r²SCAN run on Ir in #225, (111) cleavage through a layer of substitutional Pb on Ir sites, Pb coverage 3.91 atoms nm⁻² or 1 per 4 primitive 1×1 cells, no net cell charge, cleavage through a 2.22 Å interlayer gap, Pb on the relaxed free surface after separation finished: partial charge on lead from Bader analysis = 0.63 e, shortest lead-iridium distance = 2.917 Å, signed perpendicular distance Δz of Pb above the outermost atom of the host = 1.06 Å
r²SCAN run on cubic ZnS, Pb incorporated on the Zn sublattice (Pb(Zn)), charge +2, atom: Pb with 4 S at 2.52 Å, part of the defect finished: ground-state Bader charge of Pb = 1.21 e
r²SCAN+rVV10 run on single Pb atom on freestanding 1H-MoSe2 monolayer with an Se divacancy formed by removing the top and bottom Se atoms of one column, adsorbed state, relaxed finished: Bader partial charge of lead = 0.52 e, Hirshfeld-partitioned spin magnetization on Pb = 0.00 Bohr magnetons, total magnetic moment = 0.0 Bohr magnetons, r_min(Pb–Mo) = 3.02 Å